DFT results

| Crystal | Symmetry | Case | Functional | Surface formation energy [J m-2] |
|---|---|---|---|---|
| (10-2)-oriented monoclinic LaNb3O9 surface | No. 11 | 2 O termination above 2 O and LaO | r²SCAN | 0.75 |
| (010)-oriented orthorhombic Cu2CdGeSe2S2 surface | No. 42 | half a plane of Cu termination above Se | r²SCAN | 0.59 |
| (010)-oriented orthorhombic K2NaAlP2 surface | No. 72 | K termination above P | r2SCAN+rVV10 | 0.27 |
| (101)-oriented orthorhombic Rb2RuO4 surface | No. 62 | half a plane of O termination above half a plane of O and RuO2 | r²SCAN | 0.31 |
| (110)-oriented Heusler Cu2TiIn surface | - | Cu2TiIn termination above Cu2TiIn | r²SCAN | 1.54 |
| (101)-oriented tetragonal Mn7Pd9 surface | No. 139 | half a plane of Mn2Pd2 termination above 2 Pd | r²SCAN | 1.91 |
| (001)-oriented orthorhombic KPrF4 surface | No. 62 | K termination above F | r²SCAN | 0.43 |
| (0001)-oriented rhombohedral CaIr3Si7 surface | No. 167 | half a plane of Ca termination above 3 Si | r²SCAN | 1.68 |
| (010)-oriented orthorhombic Ba6Bi3O surface | No. 36 | 2 Ba termination above Ba and 2 Bi | r2SCAN+rVV10 | 0.59 |
| (101)-oriented tetragonal Sc4GeS3 surface | No. 139 | half a plane of ScS termination above ScS and ScGe | r²SCAN | 1.04 |
| (0001)-oriented trigonal Li13Sn5 surface | No. 164 | half a plane of Li termination above Li and Sn | r²SCAN | 0.55 |
| (40-1)-oriented distorted 1T-NbTe2 surface | - | Te termination above Te, Te, Nb and Nb | r2SCAN+rVV10 | 0.42 |
| (001)-oriented orthorhombic CaRh2B2 surface | No. 70 | Rh termination above CaB2 | r²SCAN | 1.97 |
| (121)-oriented orthorhombic LuAlO3 surface | No. 74 | 2 O termination above O | r²SCAN | 1.50 |
| rhodochrosite (MnCO3) | - | (10-11) facet, half a plane of MnO2 termination above CO | r2SCAN+U | 0.76 |
| (001)-oriented monoclinic (H3O)2ZrF6 surface | No. 15 | H termination above F (out of HF), half a plane of O, H (out of HF) and H | r2SCAN+rVV10 | 0.48 |
| (110)-oriented L21 ThAu2In surface | - | ThAu2In termination above ThAu2In | r²SCAN | 1.04 |
| (11-20)-oriented rhombohedral SrNiF6 surface | No. 166 | 2 F termination above SrNiF2 | r2SCAN+U | 0.28 |
| Y2Se2S | Immm | (011) surface, ending in Se over Y | r2SCAN+rVV10 | 0.54 |
| (010)-oriented monoclinic Mg2HgSe3 surface | No. 9 | MgHgSe2 termination above Mg2Se2 | r2SCAN+rVV10 | 0.48 |
| (100)-oriented tetragonal CuIr2O6 surface | No. 136 | 3 O termination above CuIr2 | r²SCAN | 1.72 |
| (123)-oriented α-La3Al11 surface | - | 2 Al termination above Al | r²SCAN | 0.96 |
| orthorhombic Rb2BiMoO4(PO4) | No. 73 | (101) facet, half a plane of O termination above O, half a plane of O and Rb | r²SCAN | 0.38 |
| (10-1)-oriented monoclinic CaBiCuSe3 surface | No. 11 | Ca termination above Se | r2SCAN+rVV10 | 0.53 |